Computed values

Calculations on *CH<sub>3</sub>C(C)CHC(CH)CH<sub>3</sub> → *CH<sub>3</sub>C(C)CHC(C)CH<sub>3</sub> + *H over Ru(0001) with harmonic transition-state theory on RPBE//rev-vdW-DF2 yield a log10 of the rate constant of the forward reaction in s⁻¹ at 200 °C of 12.2, a log10 of the rate constant of the forward reaction in s⁻¹ at 300 °C of 12.4, a log10 of the rate constant of the forward reaction in s⁻¹ at 400 °C of 12.6 and a log10 of the reverse reaction rate per site in s⁻¹ at unit coverages and 300 °C of 8.0.